Simulation summary

Formula & System & Theory & Remark & Result \\
\hline
O$_2$ substituting for N in freestanding monolayer h-BN & - & DFT-HSE06 & such sites, shapes and spins missed their lab check & net spin moment (charge +1) 0.0 μB; net spin moment (charge 0) 1 μB; net spin moment (charge -1) 0.0 μB \\
single gas-phase pair of neutral Y and Mo atoms & lowest electronic state found, the interaction energy over the bare nuclei's repulsion & scalar-relativistic r2SCAN & not checked against measurements & screening function (2.2 Å apart) -0.000135 \\